Crystal; System; Method; Remark; Result
regular silicon-oxygen bond near the interface of amorphous Hf0.5Zr0.5O2 on amorphous SiO2; 1.5 Å into the amorphous SiO2 from interface 1, total charge 0, reaction: Si-O + H2 → Si-H + H-O; HISS; "one path at one site in one model; not checked against measurements"; "forward reaction barrier 0.86 eV; reverse reaction barrier 1.17 eV; energy difference between final and initial states, E_f − Ei -0.31 eV"
threefold-coordinated Ga atom with one dangling bond and three As neighbours, near the interface between Al2O3 and In0.5Ga0.5As(110); 1.2 Å into the In0.5Ga0.5As from interface 1, the upper (110) face of In0.5Ga0.5As against Al2O3, total charge 0, reaction: Ga• + H2O → Ga-OH + H; DFT-HSE06; "one path at one site in one model; the released atom ends up bonded, not free; a carrier stays in the bands, so the reacting atoms have another charge; not checked against measurements"; "forward reaction barrier 0.33 eV; reverse reaction barrier 1.10 eV; energy difference between final and initial states, E_f − Ei -0.77 eV"
regular Si–O bond near the a-SiO2/β-Ga2O3(-201) interface; 1.7 Å into the amorphous SiO2 from interface 1, total charge 0, reaction: Si-O + H2 → Si-H + H-O; DFT-HSE06; "one path at one site in one model; the bonds that change differ from those named; an end point may not be fully relaxed; more than one step, with one saddle converged; the reactants have a lower arrangement; not checked against measurements"; forward reaction barrier 1.09 eV
O vacancy in the near-interface region of SiO2 on strained Si0.75Ge0.25(001) (matched to Si); 0.9 Å into the Si0.75Ge0.25 from interface 1, total charge 0, reaction: Si-Si + HCl → Si-Cl + H-Si; HISS; "one path at one site in one model; more than one step, with one saddle converged; not checked against measurements"; "forward reaction barrier 0.75 eV; reverse reaction barrier 2.00 eV"
an N dangling bond (backed by two Si) near the interface of Si3N4 on GaN(1-100); 3.1 Å into the amorphous Si3N4 from interface 1, total charge 0, reaction: N• + H2 → N-H + H; r²SCAN+rVV10; "one path at one site in one model; not checked against measurements"; "forward reaction barrier 0.29 eV; reverse reaction barrier 0.85 eV; energy difference between final and initial states, E_f − Ei -0.56 eV"
ordinary Si–O bond near the interface between the SiO2 film and the GaN(1-100) surface; 1.3 Å into the amorphous SiO2 from interface 1, total charge 0, reaction: Si-O + HF → Si-F + H-O; RPBE; "one path at one site in one model; not checked against measurements"; "forward reaction barrier 1.64 eV; reverse reaction barrier 0.64 eV; energy difference between final and initial states, E_f − Ei 0.99 eV"
Si3≡C• dangling bond near the Al2O3/4H-SiC(0001) interface; 0.9 Å into the 4H-SiC from interface 2, the C face, (000-1), of 4H-SiC against Al2O3, total charge 0, reaction: C-H + H′2 → C-H′ + HH′; DFT-HSE06; "one path at one site in one model; more than one step, with one saddle converged; this method missed its lab check"; "forward reaction barrier 1.51 eV; reverse reaction barrier 1.51 eV"
Si dangling bond back-bonded to three O atoms near the SiO2/Si(110) interface; 4.3 Å into the amorphous SiO2 from interface 2, total charge 0, reaction: Si-H + HF → Si-F + H2; r²SCAN+rVV10; "one path at one site in one model; the reactants have a lower arrangement; not checked against measurements"; "forward reaction barrier 1.24 eV; energy difference between final and initial states, E_f − Ei -1.33 eV"